First-principles data

Q: What does PBE0-D3(BJ) on r2SCAN+rVV10 geometries give for the reaction Si-CH3 + HCl → Si-Cl + CH4 of one molecule with one Si-CH3 bond in hydrogenated amorphous SiCN with 39 atomic percent hydrogen (simulated as Si36N22C28H54) (at one 1.87 Å bond picked as typical, with the attacked Si bonded to 4 C, and the leaving C to 3 H and 1 Si at angles of 111°, 111° and 112° to the bond) (remark: not checked against measurements; the glass is a bond-switching model)?
A: The ΔE(free molecule + empty glass → pre-reaction complex) is -0.62 eV.

Task: estimate the PBE0-D3(BJ) on r2SCAN+rVV10 geometries result for the reaction Si-O + HF → Si-F + H-O of one molecule with one Si-O bond in x = 1.75 composition of a-SiOₓ modeled by Si40O70 (at one 1.62 Å bond picked as typical, with the attacked Si bonded to 4 O, and the leaving O to 2 Si at an angle of 125° to the bond) (remark: not checked against measurements; the glass is a bond-switching model).
Answer: ΔE(free molecule + empty glass → pre-reaction complex) -0.38 eV

Task: estimate the r2SCAN on r2SCAN+rVV10 geometries result for the reaction Si-O + HF → Si-F + H-O of one molecule with one Si-O bond in Si2N2O with an amorphous structure (at one 1.64 Å bond picked as typical, with the attacked Si bonded to 1 O and 3 N, and the leaving O to 2 Si at an angle of 114° to the bond) (remark: not checked against measurements; a learned potential made the glass).
Answer: ΔE(free molecule + empty glass → pre-reaction complex) 0.09 eV

Q: What does r2SCAN+rVV10 give for the reaction P-O + HF → P-F + H-O of one molecule with one P-O bond in PSG with a 1:8 P:Si atomic ratio (modeled as Si32P4O74) (at one 1.57 Å bond picked as typical, with the attacked P bonded to 4 O, and the leaving O to 1 P and 1 Si at an angle of 132° to the bond) (remark: not checked against measurements; the glass is a bond-switching model)?
A: The ΔE(free molecule + empty glass → pre-reaction complex) is -0.38 eV.

Q: What does r2SCAN on r2SCAN+rVV10 geometries give for the reaction Si-O + HBr → Si-Br + H-O of one molecule with one Si-O bond in organosilicate glass (SiCOH) with one methyl group to each Si (modelled as Si22C22O33H66) (at one 1.65 Å bond picked for a low product, with the attacked Si bonded to 3 O and 1 C, and the leaving O to 2 Si at an angle of 128° to the bond) (remark: not checked against measurements; the glass is a bond-switching model)?
A: The ΔE(free molecule + empty glass → pre-reaction complex) is 0.11 eV.

Q: What does rev-vdW-DF2 on r2SCAN+rVV10 geometries give for the reaction Si-O + H2O → Si-OH + H-O of one molecule with one Si-O bond in La2Si2O7 with an amorphous structure (at one 1.61 Å bond picked for a low transition state, with the attacked Si bonded to 4 O, and the leaving O to 1 Si and 2 La at angles of 115° and 144° to the bond) (remark: not checked against measurements; a learned potential made the glass; other bonds change too; the search is unsure in glasses with a metal)?
A: The ΔE(free molecule + empty glass → pre-reaction complex) is -0.29 eV.

Q: What does r2SCAN on r2SCAN+rVV10 geometries give for the reaction Hf-O + NH3 → Hf-NH2 + H-O of one molecule with one Hf-O bond in amorphous HfO2 (at one 2.04 Å bond picked as typical, with the attacked Hf bonded to 6 O, and the leaving O to 3 Hf at angles of 103° and 140° to the bond) (remark: not checked against measurements; a learned potential made the glass; other bonds change too; the search is unsure in glasses with a metal; counted from a lower form of the glass)?
A: The ΔE(free molecule + empty glass → pre-reaction complex) is 0.63 eV.

Task: estimate the r2SCAN+rVV10 result for the reaction Si-H + H2O → Si-OH + H2 of one molecule with one Si-H bond in a-Si:H supercell of composition H12Si108 (hydrogen atomic fraction 10%) (at one 1.5 Å bond picked for a low transition state, with the attacked Si bonded to H at 1.50, Si at 2.32, Si at 2.37 and Si at 2.38 Å, and the leaving H to 1 Si) (remark: not checked against measurements; a learned potential made the glass; other bonds change too; some cells of the glass have a lower form).
Answer: ΔE(free molecule + empty glass → pre-reaction complex) -0.57 eV

Q: What does r2SCAN+rVV10 give for the reaction Si-H + HBr → Si-Br + H2 of one molecule with one Si-H bond in amorphous SiN:H network in which H makes up 20% of the atoms (Si44N62H26 cell) (at one 1.47 Å bond picked as typical, with the attacked Si bonded to 1 H and 3 N, and the leaving H to 1 Si) (remark: not checked against measurements; the glass is a bond-switching model)?
A: The ΔE(free molecule + empty glass → pre-reaction complex) is 0.53 eV.

Q: What does r2SCAN+rVV10 give for the reaction Si-C + H2 → Si-H + H-C of one molecule with one Si-C bond in hydrogenated amorphous silicon carbide (SiC:H) with 42% H (modelled as Si40C44H60) (at one 1.88 Å bond picked as typical, with the attacked Si bonded to 4 C, and the leaving C to 2 H and 2 Si at angles of 107°, 108° and 111° to the bond) (remark: not checked against measurements; the glass is a bond-switching model)?
A: The ΔE(free molecule + empty glass → pre-reaction complex) is -0.10 eV.

Task: estimate the PBE0-D3(BJ) on r2SCAN+rVV10 geometries result for the reaction Al-O + NH3 → Al-NH2 + H-O of one molecule with one Al-O bond in Al2O3 with an amorphous structure (at one 1.83 Å bond picked for a low transition state, with the attacked Al bonded to 5 O, and the leaving O to 3 Al at angles of 118° and 148° to the bond) (remark: not checked against measurements; a learned potential made the glass; other bonds change too; the search is unsure in glasses with a metal; includes a lasting rearrangement of the glass).
Answer: ΔE(free molecule + empty glass → pre-reaction complex) -0.55 eV

Q: What does PBE0-D3(BJ) on r2SCAN+rVV10 geometries give for the reaction Si-O + H2S → Si-SH + H-O of one molecule with one Si-O bond in amorphous SiO2 (at one 1.64 Å bond picked for a low transition state, with the attacked Si bonded to 4 O, and the leaving O to 2 Si at an angle of 128° to the bond) (remark: not checked against measurements; a learned potential made the glass)?
A: The ΔE(free molecule + empty glass → pre-reaction complex) is -0.41 eV.